Simulation summary

[r2SCAN] Ho₃Na₃S₈Sn [R-3m]: nearest neighbours (Sn–S) = 2.60 Å, nearest neighbours (Ho–S) = 2.71 Å, nearest neighbours (Na–S) = 2.89 Å
[r2SCAN] Hf₃NTi [Pm-3m]: states at Fermi level with spin-orbit coupling = 0.52 per eV per atom, cohesive energy with spin-orbit coupling = 6.28 eV/atom
[r2SCAN+rVV10] C₁₄H₁₄N₂NiO₅S₂ [P-1]: shear modulus = 6.5 GPa, Young's modulus = 17.0 GPa, Poisson ratio = 0.31, density = 1.81 g/cm³, hydrostatic bulk modulus = 13.9 GPa, universal anisotropy index = 2.8
[r2SCAN+rVV10] KAsSeS [Cc]: distance to the next valence band = 0.10 eV
[r2SCAN] InPt₂SiSr [P4/nmm]: mean Bader charge (Sr) = 1.44 e, mean Bader charge (Pt) = -1.41 e, mean Bader charge (In) = 0.38 e, mean Bader charge (Si) = 1.00 e
[r2SCAN] Ca4LaO(BO3)3 [Cm]: gap slope with pressure = 52.7 meV/GPa, calculated gap slope with log volume = -5.40 eV, calculated least direct gap slope with log volume = -5.40 eV, hydrostatic bulk modulus = 103 GPa
[r2SCAN] Al₄Ca₂InPt₃ [P-4m2]: formation energy = -0.90 eV/atom
[r2SCAN] Ag₄RhSc₅ [P4/mmm]: absorption of a small sphere in water (400 to 700 nm) = 26 μm²/μm³, absorption of a small sphere in water (700 to 1350 nm) = 9.9 μm²/μm³
[r2SCAN] Nb₁₄TaTi [Cmmm]: plasma frequency = 6.28 eV, rms Fermi velocity = 4.36 ×10⁵ m/s, resistivity times mean free path = 6.02 ×10⁻¹⁶ Ω m², lowest plasma frequency = 5.48 eV, highest plasma frequency = 7.30 eV, resistivity times mean free path along best axis = 4.47 ×10⁻¹⁶ Ω m²
[r2SCAN+U] O₅PuTl₄ [I4/m]: formation energy = -1.55 eV/atom
[r2SCAN] K₂S₄UZr [P2/m]: electrons per atom (filled shells, K 3p) = 6.0, band centre from the Fermi level (filled shells, K 3p) = -15.41 eV, electrons per atom (filled shells, U 6d) = 2.3, electrons per atom (filled shells, U 5f) = 3.0, band centre from the Fermi level (filled shells, U 5f) = -0.93 eV, electrons per atom (filled shells, Zr 4d) = 2.8
[HSE06] Ba₃MoO₉Sc₂ [P-3m1]: calculated least direct gap = 3.26 eV, calculated band gap with spin-orbit coupling = 3.15 eV